According to r2SCAN+D4, the GeSiSe3 (201) surface in C2/m, no. 12 has a surface energy of 0.24 J/m2.

At the r2SCAN+rVV10 level, Na2Ge(OH)6 in R-3, no. 148 shows a static dielectric constant of 6.0.

According to Boltzmann equation in r2SCAN+D4, Si2Te in Cmcm, no. 63 (remark: without scattering by electrons) has a mean lattice thermal conductivity at 300 K by the Boltzmann equation in r2SCAN of 15.61 W/(m K), a lattice thermal conductivity in its worst direction at 300 K by the Boltzmann equation in r2SCAN of 1.15 W/(m K) and a ratio of the lattice thermal conductivity in r2SCAN with dispersion forces at 300 K in the best direction to that in the worst of 23.1.

At the r2SCAN+rVV10 level, BiS2 in C2/m, no. 12 shows a lattice thermal conductivity along a at 300 K by the Boltzmann equation in r2SCAN of 1.60 W/(m K), a lattice thermal conductivity along b at 300 K by the Boltzmann equation in r2SCAN of 2.47 W/(m K), a lattice thermal conductivity along c at 300 K by the Boltzmann equation in r2SCAN of 1.11 W/(m K), a free path beyond which half of the heat is carried at 300 K by the Boltzmann equation in r2SCAN of 18.8 nm, a mean lattice thermal conductivity with one isotope of each element at 300 K by the Boltzmann equation in r2SCAN of 1.60 W/(m K) and a share of the heat-carrying phonons' scattering that is by four-phonon collisions at 300 K by the Boltzmann equation in r2SCAN of 13.8 %.

At the r2SCAN level, the (210) surface of A15 Nb3Ga in Pm-3n shows a surface energy of 2.10 J/m2.

According to PBEsol, Heusler HoCu2In has a density of 9.83 g/cm³, an energy above competing phases of 29 meV/atom and a states at Fermi level of 0.34 per eV per atom.

According to AMSET without the carriers' screening of phonons (r2SCAN's bands fitted to HSE06's, with spin-orbit coupling), CsLaTe2 in R-3m, no. 166 has a share of polar phonons in the pure crystal's scattering of holes at 600 K of 97 %, a ratio of the best axis's peak power factor with holes at 600 K by AMSET to the worst axis's at that doping of 3.0, a peak power factor with holes at 600 K by AMSET along the best axis of 2.8 μW/(cm K²), a conductivity with 10¹⁹ holes per cm³ at 600 K by AMSET of 9 S/cm and a mobility with 10¹⁹ holes per cm³ at 600 K by AMSET of 6 cm²/(V s).

At the strained cells' stresses (r2SCAN+rVV10) level, Ga4Sb3As in P-43m shows a longitudinal modulus, as AMSET was given it of 109 GPa.